Computed values

orthorhombic ordered InAs0.5P0.5 (Imm2, no. 44) by DFT (PBEsol) => density of states within about 0.4 eV of the Fermi level 0.450 states/eV per atom, energy relative to the P4/nmm order 1.784 meV/atom
tetragonal Ho1 Po1 (I4/mmm, no. 139) by DFT (PBEsol) (remark: doubtful) => lattice constant a 4.500 Å, longest distance from Ho to its first shell of neighbours 3.182 Å
Rh4Zn3Sn (I4/mmm) by r²SCAN+SOC => volume 14.1 Å³/atom
monoclinic Cl2 H1 In1 (P21/m, no. 11) by HSE06 hybrid DFT => computed band gap 3.20 eV
HfNiSn half-Heusler by r2SCAN meta-GGA => Poisson's ratio (Hill average) 0.242, longitudinal speed of sound in a polycrystal 4.906 km/s, transverse speed of sound in a polycrystal 2.861 km/s, elastic Debye temperature 356.3 K; vs observed: Poisson's ratio = 0.223 (half-Heusler, polycrystal, hot-pressed)
rhombohedral Hf3 O8 V1 (R-3m, no. 166) by PET-OMat-S (machine-learned potential) => elastic constant C44 179.3 GPa, Poisson's ratio (Hill average) 0.291, longitudinal speed of sound in a polycrystal 6.548 km/s, transverse speed of sound in a polycrystal 3.557 km/s, elastic Debye temperature 539.4 K
hexagonal Al1 Au1 Mg3 Pt1 Y3 (P-6, no. 174) by DFT (PBEsol) => computed band gap 0.00 eV
rhombohedral F1 I1 N2 Sr4 (R-3m, no. 166) by HSE06 hybrid DFT => volume 22.9 Å³/atom
rhombohedral As1 F6 Mo1 (R-3, no. 148) by MACE-MPA-0 (machine-learned potential) => shear modulus (Hill average) 21.30 GPa, Young's modulus (Hill average) 51.29 GPa, elastic constant C11 54.80 GPa, elastic constant C12 -0.07 GPa, elastic constant C13 26.38 GPa, elastic constant C33 58.28 GPa
HfSnMo2O10 (P-1) by HSE06 hybrid DFT => formation energy -2.17 eV/atom
Tl2CuCl2Br2 (I4/mmm), +2% biaxial strain in the (110) plane by r2SCAN meta-GGA => lattice constant a 4.885 Å, lattice constant c 16.59 Å, density 5.900 g/cm³, mean distance to the nearest neighbour 2.739 Å, shortest distance from Cu to its first shell of neighbours 2.443 Å, longest distance from Cu to its first shell of neighbours 2.582 Å
tetragonal Mg1 S2 Se1 Sn2 (I4mm, no. 107) by r2SCAN meta-GGA (remark: doubtful) => mean electron effective mass 0.15 m_e
monoclinic Ca3 S1 Se2 (Pm, no. 6) by DFT (PBEsol) => volume 28.2 Å³/atom
HfZrAg (I4mm) by SCAN (remark: doubtful: it includes the strain energy of another functional's geometry) => energy relative to the P4/nmm structure -2.95 meV/atom
tetragonal Ba2 Fe1 O6 Ta1 (P4/mmm, no. 123), -1.6% biaxial strain in the (001) plane by HSE12s (remark: not the ground state) => largest spin moment on one atom 4.339 μB
tetragonal Cr2 Cu1 Rh3 (P4/mmm, no. 123) by DFT (PBEsol) => density of states within about 0.2 eV of the Fermi level 0.998 states/eV per atom